First-principles data

According to LDA, PbCdS2 (R-3m) has a frequency of the lowest Γ-point optical mode (negative values denote imaginary frequencies) of 75.57 1/cm.
At the rigid-ion Morse (force field) level, trigonal barium calcium titanium oxide Ba₂CaTi₃O₉ (P3̄m1) shows a frequency of the lowest Γ-point optical mode (negative values denote imaginary frequencies) of 86.80 1/cm.
At the EAM (force field) level, orthorhombic Fe-Ni compound Fe₄Ni (Fmmm) shows a frequency of the lowest Γ-point optical mode (negative values denote imaginary frequencies) of 52.22 1/cm.
At the SevenNet-l3i5 (machine-learned potential) level, orthorhombic Mn-Ag-Zn compound Mn₃AgZn₄ (Cmmm) shows a frequency of the lowest Γ-point optical mode (negative values denote imaginary frequencies) of 70.67 1/cm.
According to LDA, hcp magnesium (uniaxially strained by +2.25% along [112̄0], zero transverse strain) has a frequency of the lowest Γ-point optical mode (negative values denote imaginary frequencies) of 130.8 1/cm.
According to GGA-PBEsol, tetragonal scandium gallium nitride Sc₅GaN₆ (P4/mmm) (same cell size and shape as Sc₅InN₆) has a frequency of the lowest Γ-point optical mode (negative values denote imaginary frequencies) of -100.1 1/cm.
According to GGA-PBEsol, Cd2HgS3 (Imm2) (-2.25% biaxial strain in the (001) plane) has a frequency of the lowest Γ-point optical mode (negative values denote imaginary frequencies) of 29.24 1/cm.
According to LDA, tetragonal ordered Sn₀.₂₅Ge₀.₇₅ (P4̄m2) has a frequency of the lowest Γ-point optical mode (negative values denote imaginary frequencies) of 64.55 1/cm.
According to vdW-DF, trigonal vanadium tin sulfide VSnS₄ (P3̄m1) has a frequency of the lowest Γ-point optical mode (negative values denote imaginary frequencies) of -170.7 1/cm.
At the GGA-PBEsol level, tetragonal cesium rubidium iodide Cs₂RbI₃ (I4/mmm) shows a frequency of the lowest Γ-point optical mode (negative values denote imaginary frequencies) of 19.81 1/cm and a direction-averaged optical dielectric constant of 2.869.
At the PET-OMat-S (machine-learned potential) level, 4H-germanium (strained +2.25% in shear between [11̄00] and [0001]) shows a frequency of the lowest Γ-point optical mode (negative values denote imaginary frequencies) of 47.72 1/cm.
According to PET-OMat-S+D3(BJ) (machine-learned potential), rhombohedral lithium hafnium oxide Li₈HfO₆ (R3̄) has a frequency of the lowest Γ-point optical mode (negative values denote imaginary frequencies) of 202.7 1/cm.
According to GGA-PBE, tetragonal thallium lead tin iodide Tl₂PbSnI₆ (P4/mmm) has a frequency of the lowest Γ-point optical mode (negative values denote imaginary frequencies) of -37.90 1/cm.
At the GGA-PBEsol level, cubic copper aluminum selenide CuAl₅Se₈ (F4̄3m) shows a frequency of the lowest Γ-point optical mode (negative values denote imaginary frequencies) of 81.68 1/cm.
At the MACE-MPA-0 (machine-learned potential) level, L10 PtPd (P4/mmm) shows a frequency of the lowest Γ-point optical mode (negative values denote imaginary frequencies) of 126.8 1/cm.
At the GGA-PBE level, Na3As-type lithium phosphide ((112̄0) in-plane biaxial strain of +1%, no out-of-plane cell relaxation) shows a frequency of the lowest Γ-point optical mode (negative values denote imaginary frequencies) of 124.4 1/cm.